1. SrPdAl3 (Cmcm, No. 63): DFT-r2SCAN optical reflectivity R at 450 nm 50 %, optical reflectivity R at 550 nm 57 %, optical reflectivity R at 633 nm 62 %, optical reflectivity R at 650 nm 62 %
2. ScMg5Pd6 (P2/m): DFT-r2SCAN optical reflectivity R at 450 nm 50 %, optical reflectivity R at 550 nm 60 %, optical reflectivity R at 633 nm 64 %, optical reflectivity R at 650 nm 66 %
3. Mg2NbRh2 (Cmmm, No. 65): DFT-r2SCAN optical reflectivity R at 450 nm 59 %, optical reflectivity R at 550 nm 57 %, optical reflectivity R at 633 nm 63 %, optical reflectivity R at 650 nm 63 %
4. Y5Ga2Sn2 (Cmce, No. 64): DFT-r2SCAN optical reflectivity R at 450 nm 37 %, optical reflectivity R at 550 nm 41 %, optical reflectivity R at 633 nm 50 %, optical reflectivity R at 650 nm 51 %
5. La2Pt4InAl3 (P-4m2, No. 115): DFT-r2SCAN optical reflectivity R at 450 nm 47 %, optical reflectivity R at 550 nm 54 %, optical reflectivity R at 633 nm 57 %, optical reflectivity R at 650 nm 59 %
6. PdAlTe2 (R3m, No. 160): r2SCAN+rVV10 optical reflectivity R at 450 nm 31 %, optical reflectivity R at 550 nm 22 %, optical reflectivity R at 633 nm 24 %, optical reflectivity R at 650 nm 25 %
7. Pd3ZnIn2 (P4/mmm, No. 123): DFT-r2SCAN optical reflectivity R at 450 nm 39 %, optical reflectivity R at 550 nm 42 %, optical reflectivity R at 633 nm 74 %, optical reflectivity R at 650 nm 78 %
8. ZrCo2Ga3 (P6/mmm, No. 191): DFT-r2SCAN optical reflectivity R at 450 nm 40 %, optical reflectivity R at 550 nm 46 %, optical reflectivity R at 633 nm 50 %, optical reflectivity R at 650 nm 51 %
9. Pd5Si (C2/m, No. 12): DFT-r2SCAN optical reflectivity R at 450 nm 56 %, optical reflectivity R at 550 nm 62 %, optical reflectivity R at 633 nm 66 %, optical reflectivity R at 650 nm 66 %
10. TiFeCo2 (P4/mmm, No. 123): DFT-r2SCAN optical reflectivity R at 450 nm 54 %, optical reflectivity R at 550 nm 55 %, optical reflectivity R at 633 nm 55 %, optical reflectivity R at 650 nm 55 %
11. Sr4InGa2 (R-3m, No. 166): DFT-r2SCAN optical reflectivity R at 450 nm 61 %, optical reflectivity R at 550 nm 60 %, optical reflectivity R at 633 nm 57 %, optical reflectivity R at 650 nm 57 %
12. PtIn4 (I4/mmm): DFT-r2SCAN optical reflectivity R at 450 nm 67 %, optical reflectivity R at 550 nm 69 %, optical reflectivity R at 633 nm 66 %, optical reflectivity R at 650 nm 66 %
13. Ni (P63/mmc, No. 194): DFT-r2SCAN optical reflectivity R at 450 nm 71 %, optical reflectivity R at 550 nm 69 %, optical reflectivity R at 633 nm 71 %, optical reflectivity R at 650 nm 70 %
14. Sr2Ag4InSn3 (P-4m2, No. 115): DFT-r2SCAN optical reflectivity R at 450 nm 39 %, optical reflectivity R at 550 nm 49 %, optical reflectivity R at 633 nm 64 %, optical reflectivity R at 650 nm 66 %
15. Sr2Pd6GeSb (C2/m, No. 12): DFT-r2SCAN optical reflectivity R at 450 nm 51 %, optical reflectivity R at 550 nm 50 %, optical reflectivity R at 633 nm 49 %, optical reflectivity R at 650 nm 50 %
16. ZrCu3Al2 (P6/mmm, No. 191): DFT-r2SCAN optical reflectivity R at 450 nm 41 %, optical reflectivity R at 550 nm 45 %, optical reflectivity R at 633 nm 51 %, optical reflectivity R at 650 nm 52 %
17. La6Si2AsI3 (C2/m, No. 12): r2SCAN+rVV10 optical reflectivity R at 450 nm 32 %, optical reflectivity R at 550 nm 26 %, optical reflectivity R at 633 nm 24 %, optical reflectivity R at 650 nm 24 %
18. Mg2Pd4AuBi (R-3m, No. 166): DFT-r2SCAN optical reflectivity R at 450 nm 48 %, optical reflectivity R at 550 nm 51 %, optical reflectivity R at 633 nm 56 %, optical reflectivity R at 650 nm 57 %
19. SrRhCuSb2 (P4/nmm, No. 129): DFT-r2SCAN optical reflectivity R at 450 nm 29 %, optical reflectivity R at 550 nm 31 %, optical reflectivity R at 633 nm 49 %, optical reflectivity R at 650 nm 50 %
20. Ti3RhN (Pm-3m, No. 221): DFT-r2SCAN optical reflectivity R at 450 nm 48 %, optical reflectivity R at 550 nm 53 %, optical reflectivity R at 633 nm 53 %, optical reflectivity R at 650 nm 54 %
21. TiNiRhIn (F-43m, No. 216): DFT-r2SCAN optical reflectivity R at 450 nm 53 %, optical reflectivity R at 550 nm 44 %, optical reflectivity R at 633 nm 50 %, optical reflectivity R at 650 nm 51 %
22. Zn7In6 (R-3m, No. 166): DFT-r2SCAN optical reflectivity R at 450 nm 84 %, optical reflectivity R at 550 nm 82 %, optical reflectivity R at 633 nm 82 %, optical reflectivity R at 650 nm 81 %
23. YMnNiC2 (I-4m2, No. 119): DFT-r2SCAN optical reflectivity R at 450 nm 44 %, optical reflectivity R at 550 nm 51 %, optical reflectivity R at 633 nm 48 %, optical reflectivity R at 650 nm 49 %
24. Y4CuSe2S (P2/m): DFT-r2SCAN optical reflectivity R at 450 nm 24 %, optical reflectivity R at 550 nm 33 %, optical reflectivity R at 633 nm 41 %, optical reflectivity R at 650 nm 43 %
25. Au5SnSi (P4/mmm): DFT-r2SCAN optical reflectivity R at 450 nm 61 %, optical reflectivity R at 550 nm 68 %, optical reflectivity R at 633 nm 71 %, optical reflectivity R at 650 nm 71 %
26. Pd6AuSn (C2/m, No. 12): DFT-r2SCAN optical reflectivity R at 450 nm 56 %, optical reflectivity R at 550 nm 61 %, optical reflectivity R at 633 nm 63 %, optical reflectivity R at 650 nm 63 %
27. LaCuGeN (P4/nmm, No. 129): DFT-r2SCAN optical reflectivity R at 450 nm 28 %, optical reflectivity R at 550 nm 28 %, optical reflectivity R at 633 nm 42 %, optical reflectivity R at 650 nm 44 %
28. Sc6Ni2Cu (Immm, No. 71): DFT-r2SCAN optical reflectivity R at 450 nm 49 %, optical reflectivity R at 550 nm 54 %, optical reflectivity R at 633 nm 55 %, optical reflectivity R at 650 nm 55 %
29. Ca3Cu11 (Immm, No. 71): DFT-r2SCAN optical reflectivity R at 450 nm 55 %, optical reflectivity R at 550 nm 58 %, optical reflectivity R at 633 nm 68 %, optical reflectivity R at 650 nm 70 %
30. YMgAg6 (C2/m, No. 12): DFT-r2SCAN optical reflectivity R at 450 nm 62 %, optical reflectivity R at 550 nm 63 %, optical reflectivity R at 633 nm 65 %, optical reflectivity R at 650 nm 66 %
31. Sr2AgBi2 (C2/m, No. 12): r2SCAN+rVV10 optical reflectivity R at 450 nm 37 %, optical reflectivity R at 550 nm 41 %, optical reflectivity R at 633 nm 46 %, optical reflectivity R at 650 nm 46 %
32. Ca2Cu4Si3P (P4mm, No. 99): DFT-r2SCAN optical reflectivity R at 450 nm 40 %, optical reflectivity R at 550 nm 38 %, optical reflectivity R at 633 nm 40 %, optical reflectivity R at 650 nm 39 %